Calculated properties

1. (-111)-oriented monoclinic HfO₂ after surface hydroxylation (2.3 × 10¹⁴ terminal and 2.3 × 10¹⁴ bridging OH groups/cm²), Cl atom (in Cl3HMoO; bonded to Mo, and to Hf of the surface; one of 2 alike) of the adsorbed product of the step O-MoCl4* + H2O → O-MoCl3(OH)* + HCl (earlier: MoCl5 binds at O-H and loses Cl as HCl), surface coverage 0.76 nm⁻²: PBEsol ΔSCF on r²SCAN+rVV10 geometries (remark: its lab check passed, but had no case like this; the product may have lower forms) binding energy Eb of the chlorine 2p3/2 level with respect to the vacuum level of the surface without adsorbates (calibrated to one measured line) 204.04 eV